Simulation summary

Calculations on a Pb substitutional on Sb in PtZr₆Sb₂ (P31m, trigonal) (1 out of 12) with PET-OMat-S (machine-learned potential) yield a substitution energy E_sub of 1.22 eV.
With vdW-DF-cx, we obtain for a Mo substitutional on Pd (10-fold site) in Pd₃S (Cmcm, orthorhombic) (1 out of 24) (remark: doubtful: it includes the strain energy of another functional's geometry) a substitution energy E_sub of 0.41 eV.
Calculations on a B substitutional on C (site 1 of 3) in Zr₆C₅ (C2/m, monoclinic) (1 out of 15) with LDA (remark: doubtful: it includes the strain energy of another functional's geometry) yield a substitution energy E_sub of 1.21 eV.
Calculations on a N substitutional on O (site 1 of 3) in WPO₅ (C2/c, monoclinic) (1 out of 20) with GGA-PBEsol yield a substitution energy E_sub of 2.52 eV.
Calculations on a S substitutional on C (site 1 of 2) in 4H-SiC (P6₃mc, hexagonal) (1 out of 16) with PET-MAD-S 1.6 (machine-learned potential) yield a substitution energy E_sub of 2.14 eV.
With PET-OMat-S (machine-learned potential), we obtain for an In substitutional on Mg in Ga₂Zn₃Mg (Immm, orthorhombic) (1 out of 6) a substitution energy E_sub of 0.76 eV.
With MACE-MPA-0 (machine-learned potential), we obtain for an In substitutional on Zn in ZnMg₅O₆ (P-3m1, trigonal) (1 out of 4) a substitution energy E_sub of 1.71 eV.
With LDA, we obtain for a P substitutional on S in Mg₂OS (Pmmn, orthorhombic) (1 out of 8) (remark: doubtful: it includes the strain energy of another functional's geometry) a substitution energy E_sub of 3.40 eV.
With r²SCAN+SOC, we obtain for a Ba substitutional on La in Ga₃Ir₄ScLa₂ (C222, orthorhombic) (1 out of 6) a substitution energy E_sub of 1.39 eV.
Calculations on a Sc substitutional on Ti in PdTiZr (I4mm, tetragonal) (1 out of 9) with r²SCAN-L (remark: doubtful: it includes the strain energy of another functional's geometry) yield a substitution energy E_sub of -0.12 eV.
With LDA, we obtain for an I substitutional on S (next to 4 Cd) in HgCd₃S₄ (P-4m2, tetragonal) (1 out of 16) (remark: doubtful: it includes the strain energy of another functional's geometry) a substitution energy E_sub of 0.75 eV.
With HSE, we obtain for a Sn substitutional on Si in wurtzite-stannite HgCu₂SiSe₄ (1 out of 4) (remark: doubtful: it includes the strain energy of another functional's geometry) a substitution energy E_sub of 0.41 eV.
Calculations on a Ca substitutional on Sr in PtSrBa₃ (R-3m, rhombohedral) (1 out of 7) with r²SCAN (remark: doubtful: it includes the strain energy of another functional's geometry) yield a substitution energy E_sub of 0.04 eV.
With HSE, we obtain for a Ge substitutional on Sn in Sn₂Mo (I4/mcm, tetragonal) (1 out of 16) a substitution energy E_sub of 0.19 eV.
With GGA-PBEsol, we obtain for a Ga substitutional on Pb in pyrite-type PbO₂ (Pa-3, cubic) (1 out of 8) a substitution energy E_sub of -0.32 eV.
With GGA-PBEsol, we obtain for a Li substitutional on In in monoclinic NbInO₄ (1 out of 8) (remark: doubtful: the cell isn't fully relaxed) a substitution energy E_sub of 3.63 eV.
Calculations on a Cd substitutional on Si in Ta₂Si (I4/mcm, tetragonal) (1 out of 8) with r²SCAN+SOC yield a substitution energy E_sub of 3.77 eV.
Calculations on a Cd substitutional on In in InAu₂ (Cmc2₁, orthorhombic) (1 out of 12) with LDA (remark: doubtful: it includes the strain energy of another functional's geometry) yield a substitution energy E_sub of 0.11 eV.
Calculations on an Ag substitutional on Rh (14-fold site) in Rh₅Y₂As₂ (P4/mmm, tetragonal) (1 out of 20) with LAK (remark: doubtful: it includes the strain energy of another functional's geometry) yield a substitution energy E_sub of 0.32 eV.
With optB86b-vdW, we obtain for an Au substitutional on Pt in Al₂PtRu (P4/mmm, tetragonal) (1 out of 8) (remark: doubtful: it includes the strain energy of another functional's geometry) a substitution energy E_sub of 1.65 eV.
With HSE, we obtain for a C substitutional on O in scheelite-type ZrSiO₄ (1 out of 16) a substitution energy E_sub of 8.69 eV.
Calculations on a Mn substitutional on Ta in L12 Co₃Ta (Pm-3m, cubic) (1 out of 8) with MACE-MPA-0 (machine-learned potential) yield a substitution energy E_sub of 1.35 eV.
Calculations on a Mg substitutional on Ag (site 2 of 3) in Ag₅Pt₃ (P4/mmm, tetragonal) (1 out of 20) with mBEEF (remark: doubtful: it includes the strain energy of another functional's geometry) yield a substitution energy E_sub of -1.61 eV.
Calculations on Sb substituting for W in WP2 (C2/m) (1 in 12) with r²SCAN yield a substitution energy E_sub of 4.66 eV.
Calculations on an Au substitutional on Mg (site 2 of 2) in HgMgS₂ (Cm, monoclinic) (1 out of 8) with GAM (remark: doubtful: it includes the strain energy of another functional's geometry) yield a substitution energy E_sub of 3.33 eV.
Calculations on a Bi substitutional on Se (3-fold site) in ZrCuKSe₃ (Cmcm, orthorhombic) (1 out of 18) with r²SCAN+D3(BJ)+SOC (remark: doubtful: it includes the strain energy of another functional's geometry) yield a substitution energy E_sub of 2.92 eV.
Calculations on a Ge substitutional on Ti in Ti₂ZrHfN₄ (P4/mmm, tetragonal) (1 out of 8) with SevenNet-l3i5 (machine-learned potential) yield a substitution energy E_sub of 5.20 eV.
With r²SCAN+D3(BJ)-ATM, we obtain for a S substitutional on O (next to 1 Hf and 1 Zr) in ZrHf₂Ba₃O₉ (P-3m1, trigonal) (1 out of 18) a substitution energy E_sub of 3.66 eV.
With r²SCAN+rVV10, we obtain for a P substitutional on Te in TlSe-type InTe (1 out of 16) (remark: doubtful: it includes the strain energy of another functional's geometry) a substitution energy E_sub of 1.14 eV.
With rMS-RPBEl, we obtain for a N substitutional on C in Sn₂Ge₃C (P3m1, trigonal) (1 out of 4) (remark: doubtful: it includes the strain energy of another functional's geometry) a substitution energy E_sub of -0.47 eV.
With HSE, we obtain for a Ge substitutional on Ni in NiTi₂ (Fd-3m, cubic) (1 out of 8) a substitution energy E_sub of -0.27 eV.
Calculations on Br substituting for Se (site 2 of 3) in Pb6Se5Te (Pmmm) (1 in 20) with r²SCAN (remark: doubtful: the k-mesh, or the interpolation on it, may be too coarse) yield a substitution energy E_sub of -0.29 eV.